Calculated properties

[harmonic transition-state theory on r²SCAN+rVV10//rev-vdW-DF2] WO2I_ads → WOI_ads + O_ads on silicon-terminated tetragonal WSi2(112) (remark: the same calculation in rev-vdW-DF2 missed its lab check on barriers; the saddle has no imaginary mode on a rigid slab): log10 k_fwd (s⁻¹) at 200 °C = -0.8, log10 k_fwd (s⁻¹) at 300 °C = 1.6, log10 k_fwd (s⁻¹) at 400 °C = 3.2
[harmonic transition-state theory on optB88-vdW//rev-vdW-DF2] acac ligand fragmentation (acac* → CH3C(O)CHC(CH2)O* + H*) on Co(0001), acac: acetylacetonate (remark: the same calculation in rev-vdW-DF2 missed its lab check on barriers): log10 k_fwd (s⁻¹) at 200 °C = 4.8, log10 k_fwd (s⁻¹) at 300 °C = 6.3, log10 k_fwd (s⁻¹) at 400 °C = 7.4, lg(k_rev/s⁻¹) at 300 °C, site-normalised, unit coverages = 5.4
[harmonic transition-state theory on rev-vdW-DF2] the reaction CHOH* → HCO* + H* on Pt(111) (remark: this method missed its lab check on barriers): log10 k_fwd (s⁻¹) at 200 °C = 11.8, log10 k_fwd (s⁻¹) at 300 °C = 12.0, log10 k_fwd (s⁻¹) at 400 °C = 12.3, lg(k_rev/s⁻¹) at 300 °C, site-normalised, unit coverages = 8.7
[harmonic transition-state theory on r²SCAN+rVV10//rev-vdW-DF2] reaction C2* → 2 C* on Si-terminated IrSi(011) (axes b < a < c) (remark: the same calculation in rev-vdW-DF2 missed its lab check on barriers; a lower path, on which other bonds change too, may exist): log10 k_fwd (s⁻¹) at 200 °C = -15.9, log10 k_fwd (s⁻¹) at 300 °C = -10.9, log10 k_fwd (s⁻¹) at 400 °C = -7.3, lg(k_rev/s⁻¹) at 300 °C, site-normalised, unit coverages = -0.4